According to r2SCAN+rVV10, rhombohedral WBi$_3$ in R$\bar{3}$m, rhombohedral has a net spin moment of 0.00 μ_B/atom.
At the r2SCAN level, monoclinic Sc$_2$Ti$_2$N$_3$ in C2/m, monoclinic shows a bulk elastic modulus of 190 GPa.
According to r2SCAN, rhombohedral AlIrO$_3$ in R3c, rhombohedral has a net spin moment of 0.00 μ_B/atom.
At the r2SCAN level, MgInSi in P21/m shows a net spin moment of 0.00 μ_B/atom.